Computed values

Ba4Hf2ZrPbO12 [I4/mmm] by r2SCAN -> atomic volume 14.9 Å^3/atom
NbWTe3S, sheet by LDA -> heat of formation -0.40 eV atom⁻¹
ZrTi4N5 [Immm], (001) surface, 15.1 Å film by r2SCAN -> work function 2.88 eV
Sn2CdMgO6 [Pmc21] by PBE -> electron effective mass 0.20 m0
ZnCdSeTe [R3m] by PBE -> calculated lowest direct bandgap 0.606 eV
NiZnAs2Te2 [Pmn21], (100) surface, 4.3 Å film by PBE -> valence band maximum below the vacuum level 4.94 eV
Pb3S2Se [I4/mmm], (110) surface, 6.1 Å film by HSE06@PBE -> valence band maximum below the vacuum level 4.81 eV
Ge3Si2C [Imm2] by PBEsol -> DOS within ~0.4 eV of EF 0.133 states/eV per atom
W3S4Se2 [Cm], nanosheet, layer number N = 1 by optB88-vdW (remark: doubtful) -> EA 3.57 eV
cubic aluminium phosphide, (110) surface, 3.9 Å thick by HSE06@PBE -> calculated lowest direct bandgap 3.251 eV [observed: bulk AlP (zincblende, F-43m): smallest direct gap 3.63 eV (4 K, optical)]
PbBr2 [R-3m], sheet, 1 layer by LDA -> EA 4.61 eV
InGa2AlP3N [Pm] by PBEsol -> density ρ 4.298 g cm⁻³, mean nearest-neighbour distance 2.164 Å, lattice parameter along the a axis 6.131 Å, unit cell dimension b 3.770 Å, lattice parameter c 6.489 Å, β angle of the conventional unit cell 90.26 °
ordered In0.75Ga0.25P [R3m], (11-20) surface, 10.2 Å thick by PBEsol -> mean nearest-neighbour distance 2.456 Å, distance between the top and bottom atomic planes of the slab 8.829 Å, minimum nearest-neighbour distance 2.315 Å
thenardite (sodium sulphate) [Fddd], (001) surface, 15.4 Å thick by PBE -> valence band maximum below the vacuum level 6.99 eV
4H-tin(IV) selenide [P63mc] by HSE06@PBE -> calculated lowest direct bandgap 1.119 eV [observed: SnSe2 (CdI2 type (C6), P-3m1): smallest direct gap 1.62 eV (direct transition, optical absorption)]
grattarolaite (Fe3PO7) [R3m], Cl substituting for O (1-fold site), 1 in 21 by r2SCAN (remark: not the ground state) -> total spin magnetic moment of the cell 44 μ_B, highest spin moment of any atom 4.127 μ_B
MoTaN2 [P-3m1], C incorporated on the N sublattice, 12.5% C substitution by LDA -> DOS within ~0.4 eV of EF 0.352 states/eV per atom
Ga2InAsP2 [Cc] by r2SCAN -> density ρ 4.762 g cm⁻³, mean nearest-neighbour distance 2.413 Å, lattice parameter along the a axis 6.943 Å, unit cell dimension b 12.05 Å, lattice parameter c 6.909 Å, β angle of the conventional unit cell 109.2 °
Zn4MgSSe4 [R3m], (11-20) surface, 8.0 Å thick by PET-OMat-S+D3(BJ) (machine-learned potential) -> surface energy 0.55 J m⁻²
B20-type manganese monogermanide, (001) surface, 7.1 Å thick by PBE -> total magnetic moment per atom 1.22 μ_B/atom
IrRuSi2, (110) slab, approximately 15 Å thick, with Ni on the outermost Ru sites by r2SCAN -> calculated band gap 0.00 eV
Sn2Pb4SeSTe4 [Cm] by PBEsol (remark: doubtful: the gap is so narrow that the bands may be inverted) -> electron effective mass 0.13 m0
CdI2-type hafnium disulphide, nanosheet, thickness of 4 layers by LAK -> valence band maximum below the vacuum level 6.72 eV
AlAg [P4/mmm], neutral Al vacancy (next to 4 Ag and 8 Al), 24-atom cell, Ag-rich by SevenNet-0 (machine-learned potential) -> E_f 0.44 eV